Computed values

CaCo3(P2O7)2 (space group P21/c) | r2SCAN+U | atomic volume: 11.3 Å3/atom
hexagonal ScNiAl (space group P-62m, #189), no spin | r2SCAN | density ρ: 4.61 g/cm3 | cohesive energy of the solid: 4.73 eV atom⁻¹ | electronic density of states at the Fermi level N(EF): 0.84 per eV per atom
rhombohedral CuTaO3 (space group R-3c, #167) | r2SCAN | heat of formation: -2.23 eV atom⁻¹
CsRb4F5 (space group C2/m) | r2SCAN+rVV10 | atomic volume: 22.7 Å3/atom
tetragonal Na3MnSnP3 (space group P-4m2, #115) | r2SCAN | net magnetization: 0.00 Bohr magnetons per atom
NaLaS4 (space group I422) | r2SCAN | heat of formation: -1.40 eV atom⁻¹
orthorhombic lithium aluminum disulfide (space group Pna21, #33) | r2SCAN, harmonic | r2SCAN wavenumber of the lowest Γ-point optical phonon (negative when imaginary): 97 cm⁻¹ | max. phonon frequency at q = 0 (r2SCAN, without NAC): 474 cm⁻¹ | r2SCAN minimum phonon frequency ω_min over cell-doubling modes (< 0 if imaginary): 73 cm⁻¹ | softest unstable phonon frequency calculated with the r2SCAN functional (negative, or 0 if there is none): 0 cm⁻¹ | highest lattice vibrational frequency from the r2SCAN meta-GGA: 528 cm⁻¹ | average phonon frequency (r2SCAN): 290 cm⁻¹
triclinic K2Fe6O11 (space group P1, #1) | r2SCAN+U | atomic volume: 14.3 Å3/atom
monoclinic NaBe(CO3)(OH) (space group P21, #4) | r2SCAN+rVV10 | theoretical electronic band gap: 5.61 eV
rhombohedral LuMn5Bi6 (space group R-3, #148) | r2SCAN | net magnetization: 1.67 Bohr magnetons per atom
Ca2Bi2O7 (space group Fd-3m) | r2SCAN | atomic volume: 14.2 Å3/atom
monoclinic BeAl2GeO6 (space group P21, #4) | HSE06 | theoretical direct band gap: 6.31 eV